When a Si atom (bonded to 3 O at 1.61 to 1.72 Å and 1 C at 1.79 Å; 2.9 Å from the defect's centre; 0.5 Å into the amorphous SiO2 from the interface) at Si on C's site (charge +4; 2.4 Å into the 4H-SiC from the interface) in a stack of SiO2 on 4H-SiC(11-20) is calculated with hybrid DFT (HSE06) (remark: one small model of the interface; includes a wider rearrangement of the stack; atoms move off their sites), the net charge on Si from ground-state IAO population analysis is 1.64 e.
When a Si atom (bonded to 1 H at 1.60 Å and 3 Si at 2.34 to 2.35 Å; bonded to the added H; 8.8 Å into the Si from the other interface) at interstitial H (charge +1; 8.0 Å into the Si from the interface) in a stack of Si4O5N2 on Si(001) is calculated with hybrid DFT (HSE06) (remark: one small model of the interface), the net charge on Si from ground-state IAO population analysis is 0.22 e.